DFT results

Compound, Case, Theory, Hirshfeld spin population of the diethylamido group
gaseous HfCl2(NEt2), name: dichloro(diethylamido)hafnium, ωB97X-D3(BJ), 0.03